Simulation summary

Crystal  Space group  System  Method  Remark  Result
the reaction SiCl* + H* → HCl* + Si* on Mo(321)  -  -  RPBE//rev-vdW-DF2  not checked against measurements  reaction energy for separately adsorbed reactants and products 1.53 eV
Ir  Fm-3m  isolated [111] wire in vacuum, 0.57 nm in diameter,, 12 atoms per unit cell  RPBE on rescaled r2SCAN geometries  functionals differ widely on its moments  max. site magnetic moment 0.32 μB; lowest site magnetic moment (largest moment taken as positive) -0.32 μB; Σμ_i over all atoms in the 12-atom cell 0.58 μB
Si at the coincidence interface of Ir(111) with O-terminated α-quartz SiO2(0001)  -  one solute atom per 0.83 nm², matched at 13:4 surface cells, rotated by 13.9°, SiO2 strained by -0.4% and -0.4%  RPBE  not checked against measurements; an idealized interface, with no sites tried inside the SiO2; the partner has distorted; a lower, rearranged form isn't counted  solute binding energy at the most stable site relative to a substitutional site in bulk Ir, negative if bound -2.73 eV
the gas-phase reaction MoOF3 → MoOF2 + F  -  -  rev-vdW-DF2//PBE0-D3(BJ)  -  ΔH_rxn at 298 K 498.3 kJ mol⁻¹